When SiH2I2 adsorbed on the Ni/Si-terminated (111) surface of NiSi at an acetylacetonate precoverage of 1.9 nm⁻² (1.54 nm² cell, acac: acetylacetonate) is calculated with rev-vdW-DF2, the q_Bader(ads) is -0.02 e, the work function change upon adsorption, ΔΦ is 0.28 eV and the wavenumber of the stiffest harmonic adsorbate mode is 2251 1/cm.
When SiH3 adsorbed on Ru(10-15) precovered with 2.4 Me-amd per nm² (1.69 nm² cell, Me-amd: N,N'-dimethylacetamidinate) is calculated with rev-vdW-DF2 (remark: an adsorbed state may be short-lived), the q_Bader(ads) is 0.03 e, the work function change upon adsorption, ΔΦ is 0.05 eV and the wavenumber of the stiffest harmonic adsorbate mode is 2038 1/cm.
When O2 adsorbed at Rh(111) with 2.5 nm⁻² of pre-adsorbed Me-amd (1.57 nm² cell, Me-amd: N,N'-dimethylacetamidinate) is calculated with rev-vdW-DF2, the q_Bader(ads) is -0.85 e, the work function change upon adsorption, ΔΦ is 0.11 eV and the wavenumber of the stiffest harmonic adsorbate mode is 643 1/cm.
When aniline adsorbed on AlN(10-10), with one OH on each top Al and one H on each top N (coverage 1.08 per nm², intact) is calculated with r2SCAN+rVV10 (remark: the surface is metastable, as it has a lower form), the total Bader charge summed over the adsorbate atoms, net of nuclear charge is 0.04 e and the E_vac(after adsorption) − E_vac(before adsorption) is -0.29 eV.
When Co(Me-amd)2 adsorbed on Si-terminated CoSi2(111) precovered with 2.7 N(CH3)2 per nm² (1.49 nm² cell, Me-amd: N,N'-dimethylacetamidinate) is calculated with rev-vdW-DF2 (remark: an adsorbed state may be short-lived), the q_Bader(ads) is -1.29 e, the work function change upon adsorption, ΔΦ is -0.83 eV and the wavenumber of the stiffest harmonic adsorbate mode is 3080 1/cm.
When a trimethylgallium molecule adsorbed on the bare (110) surface of InAs (coverage 0.64 per nm², intact) is calculated with r2SCAN+rVV10, the total Bader charge summed over the adsorbate atoms, net of nuclear charge is -0.12 e and the E_vac(after adsorption) − E_vac(before adsorption) is 0.02 eV.
When CH3C(CH2)NC(CH2)NC(CH2)CH3 adsorbed on Al/Cu-terminated η2-CuAl(001) (axes b < c < a) is calculated with rev-vdW-DF2, the q_Bader(ads) is -1.81 e, the ΔΦ (after minus before adsorption) at one adsorbate per 1.48 nm² is -0.60 eV and the wavenumber of the stiffest harmonic adsorbate mode is 3171 1/cm.
When NO adsorbed on Mo(110) precovered with 1.1 PhMe per nm² (1.75 nm² cell) is calculated with rev-vdW-DF2, the q_Bader(ads) is -1.45 e, the work function change upon adsorption, ΔΦ is 0.07 eV and the wavenumber of the stiffest harmonic adsorbate mode is 623 1/cm.
We ran rev-vdW-DF2 on adsorbed Si2Cl6 on Si-terminated Mo3Si(110) carrying 5.9 pre-adsorbed Br per nm² (1.35 nm² cell) and found that its q_Bader(ads) is -0.02 e, its work function change upon adsorption, ΔΦ is 0.01 eV and its wavenumber of the stiffest harmonic adsorbate mode is 583 1/cm.
When RuCp2 adsorbed on α-cristobalite SiO2(101) with 4.9 NH2 per nm² (coverage 0.61 per nm², intact) is calculated with r2SCAN+rVV10 (remark: the surface is metastable, as it has a lower form), the total Bader charge summed over the adsorbate atoms, net of nuclear charge is 0.02 e and the E_vac(after adsorption) − E_vac(before adsorption) is 0.06 eV.
We ran rev-vdW-DF2 on the CHCCHCH2CHC adsorbate on Pt(111) and found that its q_Bader(ads) is -0.23 e, its ΔΦ (after minus before adsorption) at one adsorbate per 1.29 nm² is -0.99 eV and its wavenumber of the stiffest harmonic adsorbate mode is 3036 1/cm.
When aniline/GaSb(110) (clean surface) (coverage 0.63 per nm², intact) is calculated with r2SCAN+rVV10, the total Bader charge summed over the adsorbate atoms, net of nuclear charge is 0.06 e and the E_vac(after adsorption) − E_vac(before adsorption) is -0.52 eV.
When adsorbed SiH3SiHSiH3 on Si-terminated NbSi2(10-12) carrying 9.1 pre-adsorbed Cl per nm² (1.53 nm² cell) is calculated with rev-vdW-DF2 (remark: the surface itself rearranges; the layer rearranges into a higher form than its reference, and a lower one may exist; the layer has a lower arrangement that the search missed; the search may have missed a lower arrangement of the layer; may include a further rebuilding of the surface), the q_Bader(ads) is 0.31 e, the work function change upon adsorption, ΔΦ is -0.07 eV and the wavenumber of the stiffest harmonic adsorbate mode is 2197 1/cm.
We ran rev-vdW-DF2 on cyclo[CCHCHCHCH] adsorbed on Si-terminated PtSi(011) (axes b < a < c) precovered with 12.7 Pt per nm² (1.58 nm² cell) (remark: the surface itself rearranges; the layer rearranges into a lower form than its reference; an adsorbed state may be short-lived; the layer is metastable) and found that its q_Bader(ads) is -0.19 e, its work function change upon adsorption, ΔΦ is -0.46 eV and its wavenumber of the stiffest harmonic adsorbate mode is 3124 1/cm.
When MoF6 adsorbed on bare hexagonal La2O3(0001) (coverage 0.83 per nm², intact) is calculated with r2SCAN+rVV10 (remark: partly dissociated, with a bond stretched by over 18%; at best metastable, as a reacted form is lower in r2SCAN+rVV10; a bond of the surface opens), the total Bader charge summed over the adsorbate atoms, net of nuclear charge is -0.80 e and the E_vac(after adsorption) − E_vac(before adsorption) is 1.26 eV.
When Al(N(CH3)2)(CH3O) adsorbed on Al-terminated D0₂₃-ZrAl3(110) is calculated with rev-vdW-DF2, the q_Bader(ads) is -0.75 e, the ΔΦ (after minus before adsorption) at one adsorbate per 1.47 nm² is -0.75 eV and the wavenumber of the stiffest harmonic adsorbate mode is 3008 1/cm.
When GeH4 adsorbed on bare GaAs(110) (coverage 0.74 per nm², intact) is calculated with r2SCAN+rVV10, the total Bader charge summed over the adsorbate atoms, net of nuclear charge is 0.02 e and the E_vac(after adsorption) − E_vac(before adsorption) is -0.30 eV.
When Si2Cl6 adsorbed on Si-terminated NiSi2(111) precovered with 5.2 CO per nm² (1.15 nm² cell) is calculated with rev-vdW-DF2, the q_Bader(ads) is -0.01 e, the work function change upon adsorption, ΔΦ is -0.18 eV and the wavenumber of the stiffest harmonic adsorbate mode is 596 1/cm.
When SiHCl3 adsorbed on Si-terminated IrSi(011) (axes b < a < c) precovered with 2.5 CH2CHCH2 per nm² (1.57 nm² cell) is calculated with rev-vdW-DF2, the q_Bader(ads) is -0.02 e, the work function change upon adsorption, ΔΦ is 0.20 eV and the wavenumber of the stiffest harmonic adsorbate mode is 2184 1/cm.
When H/CoSi(100) (Co/Si termination, P precoverage 5.1 nm⁻²) (1.56 nm² cell) is calculated with rev-vdW-DF2, the q_Bader(ads) is -0.40 e, the work function change upon adsorption, ΔΦ is -0.04 eV and the wavenumber of the stiffest harmonic adsorbate mode is 1586 1/cm.
We ran rev-vdW-DF2 on AlH(CH3) on Al/Ir-terminated IrAl(110) with 9.8 preadsorbed F atoms/nm² (1.02 nm² cell) (remark: the surface itself rearranges; the layer rearranges into a higher form than its reference, and a lower one may exist; the layer has a lower arrangement that the search missed; the search may have missed a lower arrangement of the layer; may include a further rebuilding of the surface) and found that its q_Bader(ads) is 1.44 e, its work function change upon adsorption, ΔΦ is -0.60 eV and its wavenumber of the stiffest harmonic adsorbate mode is 3033 1/cm.
When Hf(HN(CH3)2)(N(CH3)2)2(NH2)Cp adsorbed on Hf/N-terminated HfN(100) is calculated with rev-vdW-DF2, the q_Bader(ads) is -0.90 e, the ΔΦ (after minus before adsorption) at one adsorbate per 1.54 nm² is -0.59 eV and the wavenumber of the stiffest harmonic adsorbate mode is 3390 1/cm.
When CHC/Si-covered δ-Ni2Si(100) (b < a < c, Ni-terminated, 15.3 Si/nm²) (1.05 nm² cell) is calculated with rev-vdW-DF2, the q_Bader(ads) is -1.97 e, the work function change upon adsorption, ΔΦ is -0.08 eV and the wavenumber of the stiffest harmonic adsorbate mode is 2995 1/cm.
We ran rev-vdW-DF2 on atomic H adsorbed on Al/Rh-terminated RhAl(110) precovered with 4.0 Al(CH3) per nm² (1.01 nm² cell) and found that its q_Bader(ads) is -0.36 e, its work function change upon adsorption, ΔΦ is -0.01 eV and its wavenumber of the stiffest harmonic adsorbate mode is 1066 1/cm.
When TaCl5 adsorbed at the bare (10-10) facet of GaN (coverage 1.01 per nm², intact) is calculated with r2SCAN+rVV10 (remark: partly dissociated, with a bond stretched by over 18%), the total Bader charge summed over the adsorbate atoms, net of nuclear charge is -0.31 e and the E_vac(after adsorption) − E_vac(before adsorption) is 0.80 eV.
When Ru(acac)2 on the Al/Ru-terminated RuAl(110) surface (acac: acetylacetonate) is calculated with rev-vdW-DF2, the q_Bader(ads) is -1.73 e, the ΔΦ (after minus before adsorption) at one adsorbate per 1.77 nm² is -0.89 eV and the wavenumber of the stiffest harmonic adsorbate mode is 3055 1/cm.
We ran r2SCAN+rVV10 on ruthenocene on clean Ir(111) (coverage 0.98 per nm², intact) (remark: partly dissociated, with a bond stretched by over 18%; at best metastable, as a reacted form is lower in r2SCAN+rVV10) and found that its total Bader charge summed over the adsorbate atoms, net of nuclear charge is 0.16 e.
We ran rev-vdW-DF2 on SiI2OCH(CH3)2(ads) on Ti5Si3(0001) with Si/Ti termination (remark: the program warned about an electronic state; some starts fell apart, so it may be short-lived) and found that its q_Bader(ads) is -0.83 e, its ΔΦ (after minus before adsorption) at one adsorbate per 1.44 nm² is -0.43 eV and its wavenumber of the stiffest harmonic adsorbate mode is 3022 1/cm.
We ran rev-vdW-DF2 on Ta(NH2)Cp(CO)2 adsorbed on N-terminated ε-TaN(10-11) and found that its q_Bader(ads) is -1.56 e, its ΔΦ (after minus before adsorption) at one adsorbate per 1.96 nm² is -0.37 eV and its wavenumber of the stiffest harmonic adsorbate mode is 3402 1/cm.
We ran rev-vdW-DF2 on H2/Al3Ti(110) (Al termination, N(CH3)2 precoverage 3.6 nm⁻²) (1.4 nm² cell) and found that its q_Bader(ads) is -0.01 e, its work function change upon adsorption, ΔΦ is 0.00 eV and its wavenumber of the stiffest harmonic adsorbate mode is 4244 1/cm.
We ran rev-vdW-DF2 on TiI4 adsorbed on the H-precovered Si-terminated C54-TiSi2(111) surface (17.6 H/nm²) (1.36 nm² cell) (remark: the surface itself rearranges; it may split as it lands; the layer has a lower arrangement that the search missed; the search may have missed a lower arrangement of the layer; may include a further rebuilding of the surface) and found that its q_Bader(ads) is -0.02 e, its work function change upon adsorption, ΔΦ is 0.26 eV and its wavenumber of the stiffest harmonic adsorbate mode is 305 1/cm.
When WOF4(ads) on Si-terminated t-WSi2(112) (H precoverage = 7.2 nm⁻²) (1.24 nm² cell) is calculated with rev-vdW-DF2, the q_Bader(ads) is -0.13 e, the work function change upon adsorption, ΔΦ is 0.50 eV and the wavenumber of the stiffest harmonic adsorbate mode is 1022 1/cm.